DFT results

trigonal SrBa₂Te₃ (P3̄m1, #164), using the SrPb₂Te₃ cell parameters
functional: optB88-vdW
hole mass (harmonic mean over directions): 0.322 m_e

monoclinic In₄AsP₃S₈Se₈ (C2, #5)
functional: PBEsol
hole mass (harmonic mean over directions): 0.664 m_e

monoclinic C₄Cl₆ (C2/m, #12), at a pressure of 1.5 GPa
functional: rVV10
hole mass (harmonic mean over directions): 1.791 m_e

CsMnBr3 (P63/mmc), +2% biaxial strain in the (0001) plane, other dimensions held
functional: r2SCAN
remark: not the ground state; doubtful
hole mass (harmonic mean over directions): 1.341 m_e

monoclinic GeIBr₂ (C2/m, #12), at a pressure of 3 GPa
functional: MGGAC
hole mass (harmonic mean over directions): 1.666 m_e

C10H12N2O4 (P-1)
functional: MGGAC
remark: doubtful
hole mass (harmonic mean over directions): 2.118 m_e

Na2SrSe2 (P-3m1), +1% biaxial strain in the (11-20) plane
functional: GLLB-SC
remark: doubtful
hole mass (harmonic mean over directions): 0.917 m_e

monoclinic Rb₂Na₂Pb₄SbAs₃ (Cm, #8), biaxially strained by +1% in the (001) plane
functional: r2SCAN
hole mass (harmonic mean over directions): 0.413 m_e
energy relative to the unstrained cell: 0.926 meV/atom
mean in-plane stress, positive in tension: 0.436 GPa

cubic CaTiIrGa (F4̄3m, #216)
functional: LDA
hole mass (harmonic mean over directions): 0.958 m_e

rhombohedral Sc₃Ga₂Al₂N₇ (R3m, #160)
functional: r2SCAN
hole mass (harmonic mean over directions): 0.609 m_e

orthorhombic Rb₃AgH₄ (Imm2, #44)
functional: PBEsol
remark: doubtful
hole mass (harmonic mean over directions): 1.058 m_e

Ca2GeS4 (P21/m)
functional: TASK
hole mass (harmonic mean over directions): 0.814 m_e

orthorhombic C₂N₂S₂Se (Pnma, #62), at a pressure of 1.5 GPa
functional: r2SCAN+D4
hole mass (harmonic mean over directions): 1.883 m_e

Ca2HgO3 (Immm)
functional: TM
remark: doubtful
hole mass (harmonic mean over directions): 1.079 m_e

β-KrF2 (P42/mnm), at 1 GPa
functional: GLLB-SC
hole mass (harmonic mean over directions): 2.692 m_e

cubic Xe (Im3̄m, #229)
functional: TASK
remark: doubtful
hole mass (harmonic mean over directions): 2.592 m_e

orthorhombic LaScAl₂O₆ (Imm2, #44), biaxially strained by +0.8% in the (001) plane
functional: PBEsol
hole mass (harmonic mean over directions): 1.135 m_e
energy relative to the unstrained cell: 1.323 meV/atom
mean in-plane stress, positive in tension: 2.893 GPa

tetragonal BaSrCl₄ (P4/mmm, #123), biaxially strained by +2.4% in the (110) plane
functional: r2SCAN
hole mass (harmonic mean over directions): 1.144 m_e
energy relative to the unstrained cell: 7.114 meV/atom
mean in-plane stress, positive in tension: 1.615 GPa

tetragonal Ga₂Al₄P₃Sb₃ (P4̄m2, #115), biaxially strained by -3.6% in the (001) plane
functional: HSE12s
remark: doubtful
hole mass (harmonic mean over directions): 0.223 m_e

β-cristobalite SiO₂ (I4̄2d, #122), biaxially strained by -1.2% in the (100) plane
functional: SCAN+rVV10
hole mass (harmonic mean over directions): 4.339 m_e
energy relative to the unstrained cell: 1.725 meV/atom
mean in-plane stress, positive in tension: -1.196 GPa

hexagonal diamond Si (P6₃/mmc, #194), [112̄0]–[0001] shear strain: +1.5%
functional: mBJ
hole mass (harmonic mean over directions): 0.306 m_e
expt.: unstrained Si (phase not stated): hole mass 0.16 m_e (smallest effective mass)

tetragonal Sn₂TiO₄ (P4₂/mbc, #135), +1.5% strain applied along the [110] axis
functional: mBEEF
hole mass (harmonic mean over directions): 0.927 m_e

8H-SiC
functional: PBEsol
hole mass (harmonic mean over directions): 0.619 m_e
expt.: SiC (6H, P63mc): hole mass 1 m_e (p-type, Hall measurements)

wurtzite BeSe (P6₃mc, #186)
functional: WC
hole mass (harmonic mean over directions): 0.440 m_e

monoclinic Rb₂LaInO₄ (P2/m, #10)
functional: mBEEF
hole mass (harmonic mean over directions): 1.620 m_e

rhombohedral PdGeF₆ (R3̄m, #166)
functional: PBEsol
remark: doubtful
hole mass (harmonic mean over directions): 2.885 m_e

orthorhombic MgZn₃STe₃ (Amm2, #38), +1% strain applied along the [100] axis
functional: PBEsol
hole mass (harmonic mean over directions): 0.247 m_e
energy relative to the unstrained cell: 0.422 meV/atom
uniaxial stress, positive in tension: 0.549 GPa

orthorhombic AlIn₃N₄ (Amm2, #38)
functional: PBEsol
hole mass (harmonic mean over directions): 0.320 m_e

SiF4 (C2/c), -1% biaxial strain in the (001) plane
functional: r2SCAN+D3(BJ)
remark: doubtful
hole mass (harmonic mean over directions): 6.708 m_e

monoclinic Pb₂Cd₄Se₃Te₃ (Cm, #8), at a pressure of 1.5 GPa
functional: PBEsol
hole mass (harmonic mean over directions): 0.645 m_e

InAl3AsPSb2 (I212121)
functional: PBEsol
hole mass (harmonic mean over directions): 0.174 m_e

tetragonal Tl₂NbO₃F (I4mm, #107), -0.5% strain applied along the [100] axis
functional: PBEsol
remark: doubtful
hole mass (harmonic mean over directions): 0.874 m_e